{"compound": "NaLiTa2O6", "space_group": "R3", "system": "R3 order with 50% unlike pairs", "method": "GGA-PBEsol", "total energy with respect to the R3 configuration with 100% unlike-atom pairs [meV per atom]": 143.6}
{"compound": "AsPt5Sc", "space_group": "P4/mmm, tetragonal", "system": "fixed YPt5As cell", "method": "r²SCAN", "c33 [GPa]": 224.5, "c44 [GPa]": 56.35, "VRH Poisson's ratio": 0.332, "longitudinal sound speed in the polycrystalline material [km s⁻¹]": 3.963, "speed of sound (shear waves, polycrystal) [km s⁻¹]": 1.987, "Debye temperature Θ_D from the average sound velocity [K]": 257.8}
{"compound": "C6H5N3OS", "space_group": "P2_1, monoclinic", "system": "P = 6 GPa", "method": "revPBE0", "theoretical lowest direct bandgap [eV]": 4.031}
{"compound": "C14H14N4O6", "space_group": "P-1, triclinic", "system": "[010] axis strained uniaxially by +2.4%", "method": "r2SCAN+D3(BJ)", "CBM effective mass [m0]": 4.63}
{"compound": "AgI5In4", "space_group": "R-3m, rhombohedral", "method": "LAK", "harmonic mean of the directional hole effective masses [m0]": 0.347}
{"compound": "H2Ca2O3", "space_group": "P-3m1", "system": "+0.8% uniaxial strain along [11-20]", "method": "r2SCAN+rVV10", "volume [Å^3/atom]": 11.8}
{"compound": "As3Na2Pb4Rb2Sb", "space_group": "Cm, monoclinic", "system": "-1% equibiaxial strain in (001)", "method": "r²SCAN", "remark": "doubtful", "CBM effective mass [m0]": 0.25}
{"compound": "GaIn2STe2", "space_group": "P4mm, tetragonal", "system": "P = 2 GPa", "method": "TM", "average DOS within approximately ±0.2 eV of the Fermi level [states/eV per atom]": 0.386}
{"compound": "Bi2ClIS2", "space_group": "P3m1, trigonal", "system": "fixed Bi2Se2ICl cell", "method": "rev-vdW-DF2", "theoretical lowest direct bandgap [eV]": 1.101}
{"compound": "Lu5N6Sc", "space_group": "C2/m, monoclinic", "method": "GGA-PBEsol", "remark": "without LO-TO splitting", "top zone-centre optical mode [1/cm]": 596}
{"compound": "Sr4Bi2S", "space_group": "I4/mmm", "method": "r²SCAN", "E_f [eV/atom]": -1.44}
{"compound": "GaO3Sc", "space_group": "R-3, rhombohedral", "method": "GGA-PBEsol", "remark": "without LO-TO splitting", "top zone-centre optical mode [1/cm]": 653}
{"compound": "Mg2AgAlSe4", "space_group": "I-42m", "method": "EV93", "remark": "doubtful", "harmonic mean of the directional hole effective masses [m0]": 1.930}
{"compound": "InSb (indium antimonide)", "method": "HSE12s", "theoretical E_gap [eV]": 0.35, "experimental value": "band gap = 0.18 eV (cubic, 300 K)"}
{"compound": "Cd3SnTe5Zn", "space_group": "R3m, rhombohedral", "method": "PET-OMat-S (machine-learned potential)", "E_f [eV/atom]": -0.27}
{"compound": "O5PdS2", "space_group": "C2/c, monoclinic", "system": "-1.2% equibiaxial strain in (010)", "method": "r2SCANh", "theoretical lowest direct bandgap [eV]": 1.878}